Simulation summary

rev-vdW-DF2 gives Al(Me-amd)Cl adsorbed on Al/Sc-terminated Al3Sc(111) (Me-amd: N,N'-dimethylacetamidinate) a shortest Al_ads–Al_surf distance of 2.72 Å, a d(Al_ads–Sc_surf), shortest of 2.99 Å, a d(Cl_ads–Sc_surf), shortest of 2.69 Å, an intra-adsorbate Al–N bond length of 1.93 Å, a d_max(C-N) within the adsorbate of 1.45 Å and an intra-adsorbate Al–C bond length of 2.34 Å.

rev-vdW-DF2 gives Al(CH3)Cl adsorbed on Al-terminated θ-CuAl2(001) a shortest Al_ads–Al_surf distance of 2.61 Å, a d(Cl_ads–Al_surf), shortest of 2.38 Å, an intra-adsorbate Al–C bond length of 1.97 Å, an intra-adsorbate C–H bond length of 1.10 Å and an intra-adsorbate Al–Cl bond length of 2.34 Å.